Simulation summary

r²SCAN with spin–orbit coupling run on Al₅P₃S₃ (No. 25) finished: thermopower of the undoped material at 900 K assuming DOS-proportional scattering = -985 uV/K
r²SCAN with spin–orbit coupling run on NpNa₅O₆ (No. 12) (remark: The undoped crystal's own electrons and holes change the coefficient by 10 μV/K or more up to 10¹⁹ per cm³ at 600 K and up to 10²⁰ at 900 K, and the second set's often at heavier doping and lower temperature too. Those values, of which some even have their sign reversed, hang on the gap, and on giving electrons and holes the same relaxation time. r2SCAN usually makes a gap too narrow. HSE06 gives these bands a gap of 2.94 eV; The electrons are so heavy that they may hop rather than move in bands, which the calculation assumes) finished: thermopower of the undoped material at 600 K assuming DOS-proportional scattering = 1110 uV/K, thermopower of the undoped material at 900 K assuming DOS-proportional scattering = 773 uV/K
HSE06 with spin–orbit coupling run on half-Heusler SnPtTi (No. 216) finished: thermopower of the undoped material at 600 K assuming DOS-proportional scattering = 66 uV/K, thermopower of the undoped material at 900 K assuming DOS-proportional scattering = 78 uV/K
r²SCAN with spin–orbit coupling run on Ba3Ge2N2 (P21/m) (remark: The undoped crystal's own electrons and holes change the coefficient by 10 μV/K or more up to 10²¹ per cm³ at 300 K, up to 10²¹ at 600 K and up to 10²¹ at 900 K, and the second set's often at heavier doping and lower temperature too. Those values, of which some even have their sign reversed, hang on the overlap, and on giving electrons and holes the same relaxation time. r2SCAN can close a real gap. HSE06 gives these bands no gap) finished: thermopower of the undoped material at 300 K assuming DOS-proportional scattering = -11 uV/K
r²SCAN with spin–orbit coupling run on IrYGe₂ (No. 71) (remark: The undoped crystal's own electrons and holes change the coefficient by 10 μV/K or more up to 10²¹ per cm³ at 300 K, up to 10²¹ at 600 K and up to 10²¹ at 900 K, and the second set's often at heavier doping and lower temperature too. Those values, of which some even have their sign reversed, hang on the overlap, and on giving electrons and holes the same relaxation time. HSE06 gives these bands no gap) finished: thermopower of the undoped material at 300 K assuming DOS-proportional scattering = -9 uV/K
r²SCAN with spin–orbit coupling run on Mg2Ga2S5 (P-3m1) finished: thermopower of the undoped material at 900 K assuming DOS-proportional scattering = -996 uV/K
HSE06 with spin–orbit coupling run on YAgSe2 (P212121) finished: thermopower of the undoped material at 900 K assuming DOS-proportional scattering = 818 uV/K
HSE06 with spin–orbit coupling run on Ba₅P₂O₂ (No. 46) finished: thermopower of the undoped material at 900 K assuming DOS-proportional scattering = -1002 uV/K
r²SCAN with spin–orbit coupling run on Pd₂Y₃Si₃ (No. 63) (remark: The undoped crystal's own electrons and holes change the coefficient by 10 μV/K or more up to 10²¹ per cm³ at 300 K, up to 10²¹ at 600 K and up to 10²¹ at 900 K, and the second set's often at heavier doping and lower temperature too. Those values hang on the overlap, and on giving electrons and holes the same relaxation time. HSE06 gives these bands no gap) finished: thermopower of the undoped material at 900 K assuming DOS-proportional scattering = -7 uV/K
HSE06 with spin–orbit coupling run on Al₃CuAs₂Se₂ (No. 115) finished: thermopower of the undoped material at 900 K assuming DOS-proportional scattering = -853 uV/K
HSE06 with spin–orbit coupling run on CuNa₂P (No. 63) finished: thermopower of the undoped material at 600 K assuming DOS-proportional scattering = -859 uV/K, thermopower of the undoped material at 900 K assuming DOS-proportional scattering = -616 uV/K
r²SCAN with spin–orbit coupling run on GaInZn₂O₅ (No. 194) finished: thermopower of the undoped material at 900 K assuming DOS-proportional scattering = -961 uV/K
HSE06 with spin–orbit coupling run on TaZrBa₂S₆ (No. 14) finished: thermopower of the undoped material at 300 K assuming DOS-proportional scattering = -2 uV/K, thermopower of the undoped material at 600 K assuming DOS-proportional scattering = -6 uV/K, thermopower of the undoped material at 900 K assuming DOS-proportional scattering = -9 uV/K
HSE06 with spin–orbit coupling run on AgMnO4 (P21/c) finished: thermopower of the undoped material at 600 K assuming DOS-proportional scattering = 571 uV/K
HSE06 with spin–orbit coupling run on GeAsSe (No. 12) finished: thermopower of the undoped material at 600 K assuming DOS-proportional scattering = -58 uV/K, thermopower of the undoped material at 900 K assuming DOS-proportional scattering = -57 uV/K
r²SCAN with spin–orbit coupling run on Lu2MoO6 (C2/c) finished: thermopower of the undoped material at 900 K assuming DOS-proportional scattering = 1038 uV/K
HSE06 with spin–orbit coupling run on SnGeTe2 (Pnma) finished: thermopower of the undoped material at 300 K assuming DOS-proportional scattering = -433 uV/K, thermopower of the undoped material at 600 K assuming DOS-proportional scattering = -262 uV/K, thermopower of the undoped material at 900 K assuming DOS-proportional scattering = -205 uV/K
r²SCAN with spin–orbit coupling run on Sc2O2Se (P63/mmc) finished: thermopower of the undoped material at 600 K assuming DOS-proportional scattering = 475 uV/K
r²SCAN with spin–orbit coupling run on BaPdTe (I41md) (remark: The undoped crystal's own electrons and holes change the coefficient by 10 μV/K or more up to 10¹⁸ per cm³ at 600 K and up to 10¹⁹ at 900 K, and the second set's often at heavier doping and lower temperature too. Those values hang on the gap, and on giving electrons and holes the same relaxation time. r2SCAN usually makes a gap too narrow. HSE06 gives these bands a gap of 1.08 eV) finished: thermopower of the undoped material at 300 K assuming DOS-proportional scattering = -955 uV/K
HSE06 with spin–orbit coupling run on cuprous oxide (No. 11) finished: thermopower of the undoped material at 300 K assuming DOS-proportional scattering = -614 uV/K, thermopower of the undoped material at 600 K assuming DOS-proportional scattering = -339 uV/K, thermopower of the undoped material at 900 K assuming DOS-proportional scattering = -247 uV/K
r²SCAN with spin–orbit coupling run on Ca₃Sr₂Sb₄ (No. 14) (remark: The undoped crystal's own electrons and holes change the coefficient by 10 μV/K or more up to 10¹⁸ per cm³ at 300 K, up to 10²⁰ at 600 K and up to 10²⁰ at 900 K, and the second set's often at heavier doping and lower temperature too. Those values, of which some even have their sign reversed, hang on the gap, and on giving electrons and holes the same relaxation time. r2SCAN usually makes a gap too narrow. HSE06 gives these bands a gap of 0.52 eV) finished: thermopower of the undoped material at 900 K assuming DOS-proportional scattering = -21 uV/K
HSE06 with spin–orbit coupling run on AlBa₂Te₄ (No. 11) finished: thermopower of the undoped material at 600 K assuming DOS-proportional scattering = 0 uV/K, thermopower of the undoped material at 900 K assuming DOS-proportional scattering = -2 uV/K
r²SCAN with spin–orbit coupling run on Ag4TiSe4 (I-42m) (remark: The undoped crystal's own electrons and holes change the coefficient by 10 μV/K or more up to 10¹⁸ per cm³ at 900 K, and the second set's often at heavier doping and lower temperature too. Those values hang on the gap, and on giving electrons and holes the same relaxation time. r2SCAN usually makes a gap too narrow. HSE06 gives these bands a gap of 1.92 eV) finished: thermopower of the undoped material at 600 K assuming DOS-proportional scattering = 175 uV/K
r²SCAN with spin–orbit coupling run on BaNpO4(OH)·H2O (P-1) (remark: The undoped crystal's own electrons and holes change the coefficient by 10 μV/K or more up to 10¹⁹ per cm³ at 900 K, and the second set's often at heavier doping and lower temperature too. Those values, of which some even have their sign reversed, hang on the gap, and on giving electrons and holes the same relaxation time. r2SCAN usually makes a gap too narrow. HSE06 gives these bands a gap of 3.18 eV; The electrons are so heavy that they may hop rather than move in bands, which the calculation assumes) finished: thermopower of the undoped material at 900 K assuming DOS-proportional scattering = 779 uV/K